Calculated properties

crystal  symmetry  case  method  remark  substitutional energy [eV]
Nb3Ga2C  P4132  V substituting for Nb, 1 in 12  rev-vdW-DF2  doubtful: it includes the strain energy of another functional's geometry  0.29
YSc4GaN6  P2/m  N-site C (site 4 of 4), 1/12 substitution  DFT (PBEsol)  -  4.07
chalcopyrite CdGeAs2  I-42d  Ir substituting for Ge, 1 in 8  MS2  doubtful: it includes the strain energy of another functional's geometry  1.37
Na5MoNO4  Cmcm  C substituting for N, 1 in 4  DFT (LDA)  doubtful: it includes the strain energy of another functional's geometry  4.66